Crystal  Symmetry  Case  Theory  Result
Ta2W3Ga  Cmmm, orthorhombic  on the lattice of Ta2W3Sn  r²SCAN  density of states within about 0.2 eV of the Fermi energy 0.623 states/eV per atom
Hf2SeS  P-3m1  -  GGA-PBEsol  volume per atom 17.5 Å³ per atom
CsCuIrCl6  P312, trigonal  -  GGA-PBEsol  ΔE_f -0.89 eV per atom
La2PdZnSb2O2  P-4m2, tetragonal  -  MACE-MPA-0 (machine-learned potential)  ΔE_f -1.88 eV per atom
MgCu2SiSSe3  P1, triclinic  P1 order with 50% unlike pairs  r²SCAN  volume per atom 21.1 Å³ per atom
TiSn3S7Te  P3m1  -1.2% uniaxial strain along [11-20]  HSE  theoretical VBM–CBM gap 0.00 eV
TiCoNi2Al4  P4/mmm, tetragonal  -  PET-OMat-S (machine-learned potential)  K_0 142 GPa
LiAsO2  P4/nmm  -  rev-vdW-DF2  ΔE_f -1.49 eV per atom
Ga2AlN2As  P3m1, trigonal  -  HSE  theoretical VBM–CBM gap 0.00 eV
BiPTe3  R3m  -  r2SCAN+rVV10  CBM effective mass 0.14 m0
Ag4InSnSb2  P-4m2, tetragonal  -  rMS-RPBEl  ΔE_f 0.07 eV per atom
Sc4BiSe3  Fmmm, orthorhombic  -  r²SCAN  cell parameter a 7.956 angstrom; unit cell dimension b 7.966 angstrom; unit-cell parameter c 11.21 angstrom; ρ_calc 5.851 g cm⁻³; average nearest-neighbor distance 2.749 angstrom